Ga2BP3 in P3m1, trigonal, neutral Ga vacancy defect (Vac_Ga) (site 4 of 4), 48-atom cell, chemical potentials of the pure elements
functional: PBEsol
remark: doubtful
E_f: 3.12 eV